Computed values

compound & space group & case & theory & remark & result \\
\hline
LuBa2O3Cl & P4/nmm, No. 129 & - & MACE-MPA-0 (machine-learned potential) & without LO-TO splitting & ω_max(Γ) 554 cm^-1 \\
PN2F5 & Immm, No. 71 & - & DSH+SOC & - & calculated band gap 14.3 eV \\
cadmium mercury zinc selenide CdHgZnSe3 & Cm, No. 8 & - & Stillinger-Weber (force field) & - & bulk modulus K 57 GPa \\
hafnium tantalum niobium carbide Hf2TaNbC4 & P2/m, No. 10 & - & r2SCAN+SOC & - & volume per atom 12 Å3/atom \\
Cr-Mn-Ni compound CrMn2Ni & P4/mmm, No. 123 & - & DFT-r2SCAN & doubtful & min. optical phonon freq. at Γ (imag. as negative) 177.2 cm^-1 \\
Mg4Mn4Si3Ge & I4mm & +1.5% uniaxial strain along [110], other dimensions held & r2SCAN+rVV10 & not the ground state; doubtful: the cells may be in different spin or electronic states, so their differences needn't come from the stated change & average DOS within approximately ±0.4 eV of the Fermi level 0.532 states/eV per atom; spin polarization near the Fermi level -9.61 %; maximum atom-resolved spin moment 2.792 Bohr magnetons; strain energy per atom 1.830 meV atom⁻¹; longitudinal stress in uniaxial tension (+) or compression (−) 1.389 GPa \\
ordered Mo0.25W0.75 & P4/mmm, No. 123 & - & r2SCAN+rVV10 & - & average DOS within approximately ±0.2 eV of the Fermi level 0.440 states/eV per atom; average band velocity magnitude at EF 5.943 10⁵ m/s \\
Cs2Na3LiAsP & Pm & - & DFT-r2SCAN & - & volume per atom 31 Å3/atom \\
CuNbAl2 & P4/mmm & - & DFT-r2SCAN & without LO-TO splitting & ω_max(Γ) 379 cm^-1 \\
nickel zinc antimonide Ni2ZnSb & Fm-3m, No. 225 & - & BEEF-vdW & - & average DOS within approximately ±0.2 eV of the Fermi level 0.380 states/eV per atom; average band velocity magnitude at EF 6.504 10⁵ m/s \\
AlHgSCl & P3m1, No. 156 & - & DFT-r2SCAN & - & calculated band gap 1.9 eV \\
TaMo5 & Cmmm & - & DFT-HSE06 & - & average DOS within approximately ±0.2 eV of the Fermi level 0.413 states/eV per atom \\
FeB-type TiSi & - & +0.5% biaxial strain in the (001) plane & PBEsol+DMFT & - & maximum dynamically screened moment of a d shell in the paramagnetic state 0.039 Bohr magnetons; max. d-shell μ_inst 1.638 Bohr magnetons; quasi-particle mass in units of the bare band mass 1.137 \\
Mo3SSe4Te & Cm, No. 8 & -3.6% biaxial strain in the (100) plane, other dimensions held & PET-OMat-S+D3(BJ) (machine-learned potential) & without LO-TO splitting & ω_max(Γ) 413 cm^-1 \\
FeCaSrBaO6 & F-43m, No. 216 & - & DFT-HSE06 & - & volume per atom 13 Å3/atom \\
nickel boride NiB & Pnma, No. 62 & - & DFT-r2SCAN & - & S-wave velocity of the polycrystalline material 4.109 km/s; elastic-constant Debye temperature TD 685.8 K \\
scandium yttrium nitride Sc4YN5 & I4/m, No. 87 & - & PET-OMAD-S (machine-learned potential) & - & bulk modulus K 190 GPa \\
ordered W0.5Mo0.5Ni & Pm, No. 6 & - & DFT-PBEsol & doubtful & average band velocity magnitude at EF 3.185 10⁵ m/s \\
beryllium zinc cadmium telluride BeZn2CdTe4 & P-42m, No. 111 & - & PET-OMAD-S+D3(BJ) (machine-learned potential) & - & Hill shear modulus 23.31 GPa; polycrystalline Young's modulus (Hill) 61.41 GPa; C11 76.98 GPa; C12 46.49 GPa; C13 45.56 GPa; C33 74.46 GPa \\
Ag-Sc-In compound AgSc2In & Pmmm, No. 47 & - & DFT-PBEsol & - & formation enthalpy -0.4 eV/atom \\
HgAg2SiSeTe3 & Cm, No. 8 & - & PBEsol+D3(BJ) & - & volume per atom 28 Å3/atom \\
AgSc4Zr & P4/mmm & on the lattice of MgSc4Zr & HSE12s & - & calculated band gap 0.0 eV \\
MnCo2Ni2 & C2/m & - & DFT-HSE06 & - & average DOS within approximately ±0.4 eV of the Fermi level 0.284 states/eV per atom; spin polarization near the Fermi level -23.70 %; maximum atom-resolved spin moment 4.062 Bohr magnetons \\
NaCsTa2S4 & P-3m1 & - & PET-MAD-S 1.6 (machine-learned potential) & - & Hill shear modulus 48.43 GPa; polycrystalline Young's modulus (Hill) 120.2 GPa; C11 158.5 GPa; C12 58.12 GPa; C13 28.43 GPa; C33 151.2 GPa \\